Calculated properties

At the optB88-vdW//rev-vdW-DF2 level, the surface dissociation step H2(ad) → 2 H(ad) on iridium(111) with a pre-existing iodine coverage of 6.8 atoms per nm² (lateral cell area: 1.03 nm²) (remark: not checked against measurements; an adsorbed state may be short-lived) shows a reaction energy with each species adsorbed separately of 0.16 eV.